Simulation summary

intermetallic IrAl (#221), Ti diffusion via vacancies, substitutional on the Al site, paired with V_Al; PBEsol on r2SCAN geometries (remark: not checked against measurements); binding energy of the solute–vacancy pair (positive values mean binding): 0.09 eV